{"compound": "F(ads) on bare NiAl(110), atomic adsorption", "system": "surface coverage 1.08 /nm²", "method": "r2SCAN+rVV10", "shortest bond from adsorbate F to surface Al [Å]": 1.68}
{"compound": "unsupported 12-cation-layer (011) slab cleaved from ferroelectric o-HfO2 (Pca21)", "system": "spontaneous polarization along c, positive termination takes up 1 OH⁻ and negative termination 1 H⁺, both per 37 Å²", "method": "LDA on r2SCAN+rVV10 geometries", "remark": "not checked against measurements", "surface energy (mean of both faces, relative to the crystal and free H2O at 0 K) [J/m²]": 1.31, "energy relative to the bulk monoclinic (P21/c) phase and free H2O at 0 K [meV per cation]": 301.8, "energy of the crystal that it was cut from relative to the bulk monoclinic (P21/c) phase [meV per cation]": 48.6, "energy change from the bare film (per pair of charges put on the faces, taking up H2O, negative if favorable) [eV]": -4.338}
{"compound": "wurtzite cadmium monosulfide", "system": "Zr_Cd defect", "method": "HSE06", "remark": "less sure for a partly filled d or f shell", "transition level above valence band (+2/+1) [eV]": 1.87, "transition level below conduction band (+2/+1) [eV]": 0.35}
{"compound": "amorphous Ga-Zn oxide (Ga:Zn = 1:1)", "system": "O atom (neighbours Ga at 1.80 Å (which has 3 O), Zn at 1.87 Å (4 O), Zn at 1.94 Å (4 O); 1.63 Å from the defect) at an O vacancy (charge +1; the missing O was bonded to 1 Ga and 2 Zn; nearest metals Ga at 1.5 Å, Zn at 2.1 Å, Zn at 2.2 Å, Ga at 2.9 Å and Ga at 3.2 Å)", "method": "r²SCAN", "remark": "not checked against measurements; a learned potential made the glass; this form is never the stable one in HSE06", "isotropic ¹⁷O hyperfine coupling [MHz]": -59.5, "principal ¹⁷O hyperfine value (smallest in size) [MHz]": -46.6, "principal ¹⁷O hyperfine value (middle in size) [MHz]": -46.9, "principal ¹⁷O hyperfine value (largest in size) [MHz]": -85.1}
{"compound": "gaseous GeOF2⁻", "system": "doublet, anion of: difluorooxogermanium", "method": "ωB97X-D3(BJ)", "zero-point energy [eV]": 0.167}
{"compound": "Ru(0001) fully covered with fcc-site H", "system": "C atom (in C4H10AlO; bonded to 3 H and Al) of reacted AlMe2(OiPr) (split into C4H10AlO (on Ru) and CH4 (with H from the slab, with no bond to the surface)), at a coverage of 0.99/nm²", "method": "RPBE ΔSCF on r2SCAN+rVV10 geometries", "remark": "not checked against measurements; other products may be lower", "core-level C 1s binding-energy shift (relative to C bonded to 3 H and Al in gaseous AlMe2(OiPr), after adding the adsorbate-free surface's work function) [eV]": -1.36}
{"compound": "a 5-layer stack of WSe2 in AbA CaC BcB CaC AcA stacking", "system": "sites lettered from the bottom, anions in capitals", "method": "LDA", "remark": "not checked against measurements", "valence band maximum relative to the vacuum above [eV]": -5.082, "conduction band minimum relative to the vacuum above [eV]": -4.112}
{"compound": "formation of CH3COOH and SiHF2(OGeH3) from CH3C(O)OOH and SiHF2(GeH3) in aqueous solution", "system": "1 M in pure H2O, no dissociation, no explicit solvent waters", "method": "r2SCAN-D4/SMD//B3LYP-D4", "remark": "checked against only a few measurements", "Gibbs energy of reaction at 25 °C [kJ/mol]": -465.4}
{"compound": "vapor-phase conversion of MoCl4 into Mo(NH2)2Cl4 via N2H4 oxidative addition", "method": "ωB97X-D3(BJ)", "remark": "the path may end in a higher isomer of the product", "reaction entropy at 298 K and 1 bar [J/(mol K)]": -187.5, "zero-point contribution to the reaction enthalpy [kJ/mol]": 1.1}
{"compound": "amorphous Ga2O3", "system": "O atom (bonded to 3 Ga at 1.86 to 1.91 Å) (the lower in coupling of 2 such), defect-free, quenched sample 2", "method": "r²SCAN", "remark": "such values missed their lab check; a learned potential made the glass", "quadrupole coupling C_Q of ¹⁷O [MHz]": 3.98, "field-gradient asymmetry η": 0.45}
{"compound": "Ga/Ta co-substituted Pca2₁ Hf0.5Zr0.5O2 (Ga on 6.25% of cation sites, Ta on 6.25% of cation sites)", "system": "zero stress, single Hf14Zr14Ga2Ta2O64 SQS, lowest-energy unconstrained switching path found, 32 f.u. reversed", "method": "LDA", "remark": "not checked against measurements", "switching barrier [meV per formula unit]": 28.9}
{"compound": "reaction Al(C2H5)(acac)* → Al(acac)* + C2H5* on Al-terminated RuAl(100)", "system": "acac: acetylacetonate", "method": "harmonic transition-state theory on r2SCAN+rVV10//rev-vdW-DF2", "remark": "the same calculation in rev-vdW-DF2 missed its lab check on barriers", "log10 of the forward rate constant in s⁻¹ (200 °C)": -6.6, "log10 of the forward rate constant in s⁻¹ (300 °C)": -3.3, "log10 of the forward rate constant in s⁻¹ (400 °C)": -1.0, "log10 of the backward rate constant in s⁻¹ (300 °C, per site at unit coverages)": 5.8}